Formula	Space group	System	Functional	Remark	Result
Ga₄TeSe₂S	Cm, #8	-	r2SCAN+D3(BJ)-ATM	-	harmonic mean of the directional hole effective masses 0.368 m₀; formation energy referenced to the Cm phases of Ga₄Se₃S and Ga₄Te₃S 14.36 meV per atom
GaLuO₃	Cm, #8	-	DFT (PBEsol)	doubtful	harmonic mean of the directional hole effective masses 1.201 m₀
Mg4SnGeSi2N8	P1	-	DFT-LDA	-	harmonic mean of the directional hole effective masses 1.719 m₀
CsKAgBiI₄Br₂	I4̄m2, #119	-	DFT (PBEsol)	-	harmonic mean of the directional hole effective masses 0.305 m₀
Hf2ZrS2Se4	Cm	-	PBE+D3(BJ)	-	harmonic mean of the directional hole effective masses 0.325 m₀
Sn₂Hf₃GeSi₂O₁₆	Pmm2, #25	-	DFT (PBEsol)	-	harmonic mean of the directional hole effective masses 1.678 m₀; formation energy referenced to the Imm2 phases of SnGe₂SiO₈ and SnHf₂SiO₈ 17.27 meV per atom
Sn₃GeSSe₇	Pm, #6	two-dimensional crystal, number of layers: 1	PBE+D3(BJ)	-	harmonic mean of the directional hole effective masses 0.359 m₀
2H-MoTe2	P63/mmc	-	DFT-LDA	-	harmonic mean of the directional hole effective masses 1.208 m₀